DFT results

1. trigonal Sc2HfRu2 in P-3m1: r²SCAN lowest Γ-point phonon frequency excluding acoustic modes (imaginary reported as negative) 121.9 cm⁻¹
2. Ba2InO3F in P4/nmm: r²SCAN lowest Γ-point phonon frequency excluding acoustic modes (imaginary reported as negative) 41.64 cm⁻¹
3. tetragonal BaSr2GaO in P4/mmm: SevenNet-0 (machine-learned potential) lowest Γ-point phonon frequency excluding acoustic modes (imaginary reported as negative) 53.68 cm⁻¹
4. LaLu3Te4F4 in Imm2: r²SCAN lowest Γ-point phonon frequency excluding acoustic modes (imaginary reported as negative) 57.50 cm⁻¹